## Ba3Lu4O9 (space group R32, no. 155)
r²SCAN results
one-dimensional rms displacement of Ba atoms at 298 K: 0.132 Å
one-dimensional rms displacement of Lu atoms at 298 K: 0.066 Å
one-dimensional rms displacement of O atoms at 298 K: 0.115 Å

## CsTaB2O6 (space group Pmn21, no. 31), valence-band holes
r2SCAN+SOC results
S (600 K, doping 1e+18 cm⁻³): 796 μV K⁻¹
S (600 K, doping 1e+19 cm⁻³): 598 μV K⁻¹
S (600 K, doping 1e+20 cm⁻³): 399 μV K⁻¹
S (600 K, doping 1e+21 cm⁻³): 200 μV K⁻¹